Computed values

compound & symmetry & functional & zero-frequency birefringence at the independent-particle level & static refractive index in the independent-particle approximation & lab value \\
\hline
orthorhombic VTi2O4 & Fdd2 & r2SCAN+U with independent particles and r2SCAN+U's gap, at long wavelengths & 0.103 & 2.73 & - \\
monoclinic MoTaCa2O6 & P2_1/c & r2SCAN with independent particles and HSE06's gap, at long wavelengths & 0.026 & 2.26 & - \\
Zn3BeS4 & I-42m & r2SCAN with independent particles and HSE06's gap, at long wavelengths & 0.007 & 2.28 & - \\
orthorhombic silicon monoselenide (SiSe) & Cmc2_1 & r2SCAN with independent particles and HSE06's gap, at long wavelengths & 0.180 & 2.78 & - \\
hexagonal AlInSeS2 & P6_1 & r2SCAN+rVV10 with independent particles and HSE06's gap, at long wavelengths & 0.006 & 2.39 & - \\
trigonal RhAgK2Cl6 & P-3m1 & r2SCAN+rVV10 with independent particles and HSE06's gap, at long wavelengths & 0.030 & 1.84 & - \\
CuIn3Se5 & P1 & r2SCAN with independent particles and HSE06's gap, at long wavelengths & 0.063 & 2.78 & - \\
beta-NaFeO2-type zinc germanium nitride & - & r2SCAN with independent particles and HSE06's gap, at long wavelengths & 0.017 & 2.23 & ZnGeN2 (Pna21): refractive index = 2.34 (film, at 632.8 nm, in the basal plane, TM guided mode, assumed to be n_y) \\